r2SCAN+rVV10 predicts that a random alloy of Ta0.25W0.75Se2 in P63/mmc has a mean nearest-neighbour Ta–Se distance of 2.57 Å and a mean nearest-neighbour W–Se distance of 2.54 Å.